HSE06 run on wurtzite AlN, defect pair of S replacing N and Zr replacing Al, charge +1, spin 1/2, about Cs symmetry, nucleus: S with 3 Al at 2.20 Å and 1 Zr at 2.44 Å, part of the defect, 2.44 Å from the atom with the most spin finished: ³³S nuclear quadrupole coupling constant = 2.92 MHz, quadrupole asymmetry parameter = 0.22, spin-up minus spin-down electron count in the atom's Voronoi cell = 0.065 electrons, Ns↑ − Ns↓ in the atom's PAW sphere = -0.002 electrons, atomic p spin population ρp (PAW sphere) = -0.008 electrons, d-orbital spin population in the atom's PAW sphere = 0.019 electrons
DD-PBE0 on HSE06 geometries run on zinc-blende GaAs [F-43m], N on As's site next to S on As's site, charge 0, spin 1/2, about Cs symmetry, nucleus: S with 4 Ga at 2.42 to 2.72 Å, part of the defect, 2.72 Å from the atom with the most spin (remark: this charge is never the stable one; probably depends on the cell's size) finished: ³³S nuclear quadrupole coupling constant = 7.38 MHz, spin-up minus spin-down electron count in the atom's Voronoi cell = 0.047 electrons
r2SCAN on HSE06 geometries run on c-BN, defect pair of C replacing B and S replacing N, charge +1, spin 1/2, about C3v symmetry, nucleus: S with 3 B at 1.77 Å and 1 C at 1.99 Å, part of the defect, 1.99 Å from the atom with the most spin finished: ³³S nuclear quadrupole coupling constant = 6.48 MHz, spin-up minus spin-down electron count in the atom's Voronoi cell = 0.187 electrons